First-principles data

At the RPBE level, GB diffusion of Li in the Σ5 (210)[001] symmetric tilt GB of fcc Rh (remark: the same calculation in r2SCAN missed its lab check) shows an energy of the substitutional Li above the most stable state of Li there of 0.00 eV, an energy of the pair of substitutional Li and a vacancy on Rh sites above the most stable state of Li there of 0.73 eV and an energy of the Li interstitial or interstitialcy above the most stable state of Li there of 0.07 eV.